Q: What does r²SCAN give for Mg2ZnF6 (space group P-3m1) (at 300 K)?
A: The cubic forces at classical thermal displacements percent of harmonic is 20, the four phonon percent of heat carrying phonons scattering is 7 and the tunnelling percent of conductivity is 18.

Task: estimate the HSE06 with spin–orbit coupling result for positive charge carriers (holes) in NaCl-type SnS.
Answer: Seebeck coefficient at 600 K (doping 1e+18 per cm³) -16 μV/K, Seebeck coefficient at 600 K (doping 1e+19 per cm³) 58 μV/K, Seebeck coefficient at 600 K (doping 1e+20 per cm³) 115 μV/K and Seebeck coefficient at 600 K (doping 1e+21 per cm³) 57 μV/K

Q: What does r²SCAN give for scheelite-type KIO₄ (remark: without LO-TO splitting)?
A: The top optical phonon is 859 cm⁻¹.

Task: estimate the r²SCAN+rVV10 result for orthorhombic BaSeS₃ (space group Pnma) (for T = 600 K).
Answer: lattice thermal conductivity within one 100 nm grain (a) 0.49 W/(m K), lattice thermal conductivity within one 100 nm grain (b) 0.67 W/(m K) and lattice thermal conductivity within one 100 nm grain (c) 0.62 W/(m K)